Calculated properties

- hydroxylated monoclinic ZrO2(-111), with 4.5 bridging OH per nm², H2 adsorbed on a full inhibitor layer of aniline (bound by aniline + OH* → C6H6N* + H2O; 2.3 per nm²), 1.33 nm² cell, gas at 10 Pa: transition-state theory on r2SCAN+rVV10 (remark: this method missed its lab check on layers' densities and losses) log10 of the equilibrium fractional coverage by the intact molecule, ignoring reactions (250 °C) -7.9
- bare Mo(110) slab, tetrakis(dimethylamido)hafnium adsorbed on a full inhibitor layer of acetylacetone (enol) (bound by Hacac → C5H7O2* + ½ H2; 3.3 per nm²), in-plane cell area 1.54 nm², pressure of the gas 10 Pa: transition-state theory on r2SCAN+rVV10 (remark: not checked against measurements; with estimated vibrations) log10 of the equilibrium fractional coverage by the intact molecule, ignoring reactions (250 °C) -8.7